DFT-LDA predicts that NbSeSI2 [P-1, no. 2] has a hole mass (harmonic mean over directions) of 1.429 m_e.

GFN1-xTB (tight binding) predicts that Si2GeC3 [Cm, no. 8] has a hole mass (harmonic mean over directions) of 0.895 m_e.

TM predicts that SrAs2Se4 [P1, no. 1] has a hole mass (harmonic mean over directions) of 1.153 m_e.

r2SCAN meta-GGA gives Pb2SnSSe2 [Imm2, no. 44] (remark: doubtful: the gap is so narrow that the bands may be inverted) a hole mass (harmonic mean over directions) of 0.086 m_e.

rev-vdW-DF2 predicts that As3PSe6 [Cm, no. 8] (remark: doubtful) has a hole mass (harmonic mean over directions) of 0.249 m_e.

r2SCAN meta-GGA gives Pb2TiSnO6 [P4/mmm, no. 123] a hole mass (harmonic mean over directions) of 0.542 m_e, a shear modulus (Hill average) of 95.91 GPa, a Young's modulus (Hill average) of 244.6 GPa, an elastic constant C11 of 312.5 GPa, an elastic constant C12 of 118.1 GPa and an elastic constant C13 of 116.3 GPa.

DFT (PBEsol) predicts that ScNbO4 [C2/m, no. 12] (remark: doubtful) has a hole mass (harmonic mean over directions) of 5.755 m_e.

sX-LDA predicts that RbNbI6 [R-3] (remark: doubtful) has a hole mass (harmonic mean over directions) of 0.532 m_e.